DFT results

## ZnTi2N MAX phase
r2SCAN meta-GGA results
net magnetic moment: 0.0 μB/atom

## Hg3Bi4Sb2 (P-1)
r2SCAN+rVV10 results
net magnetic moment: 0.0 μB/atom

## Zr3Ti3Pd16Al7 (P4/mmm)
r2SCAN meta-GGA results
net magnetic moment: 0.0 μB/atom

## orthorhombic Cd3CaS4 (#31)
r2SCAN+rVV10 results
net magnetic moment: 0.0 μB/atom

## orthorhombic TiCuCsSeS2 (#62)
r2SCAN+rVV10 results
net magnetic moment: 0.0 μB/atom

## PtAl7F24 (P-1)
r2SCAN0 results
remark: the magnetic order is undecided
net magnetic moment: 0.0 μB/atom

## cubic RhY4Se3 (#217)
r2SCAN meta-GGA results
net magnetic moment: 0.0 μB/atom

## orthorhombic Zr7N8 (#63)
r2SCAN meta-GGA results
net magnetic moment: 0.0 μB/atom

## YIn3O6 (Ia-3)
HSE06 hybrid DFT results
net magnetic moment: 0.0 μB/atom

## Ca7Ag24AuF48 (Cmm2)
r2SCAN meta-GGA results
remark: the magnetic order is undecided
net magnetic moment: 0.1 μB/atom

## Ba6In2O9 (I4/m)
r2SCAN meta-GGA results
net magnetic moment: 0.0 μB/atom

## monoclinic V8HfLu7O24 (#6)
r2SCAN meta-GGA results
remark: the magnetic order is undecided
net magnetic moment: 0.0 μB/atom

## rhombohedral MoGd6O12 (#148)
r2SCAN meta-GGA results
net magnetic moment: 0.0 μB/atom

## Mo7Tc2Sn (P4/nmm)
r2SCAN+rVV10 results
net magnetic moment: 0.0 μB/atom

## hexagonal Mo3Mg2O8 (#186)
r2SCAN+U results
net magnetic moment: 0.0 μB/atom

## orthorhombic Ni9Co12Te4 (#63)
r2SCAN meta-GGA results
net magnetic moment: 1.1 μB/atom

## rhombohedral VSc4C4Br (#166)
r2SCAN meta-GGA results
net magnetic moment: 0.0 μB/atom

## Zr2GeO2S (P4/nmm)
r2SCAN meta-GGA results
net magnetic moment: 0.0 μB/atom

## IrSbP (Pbca)
r2SCAN+rVV10 results
net magnetic moment: 0.0 μB/atom

## Ca2MgScAlSiO8 (P21/m)
r2SCAN meta-GGA results
net magnetic moment: 0.0 μB/atom

## hexagonal MgPt2O6H2 (#176)
r2SCAN meta-GGA results
net magnetic moment: 0.0 μB/atom

## rhombohedral Sc2NCl2 (#166)
r2SCAN+rVV10 results
net magnetic moment: 0.0 μB/atom

## triclinic GeAs2O7 (#2)
r2SCAN meta-GGA results
net magnetic moment: 0.0 μB/atom

## tetragonal ZnNiAs (#129)
r2SCAN meta-GGA results
net magnetic moment: 0.0 μB/atom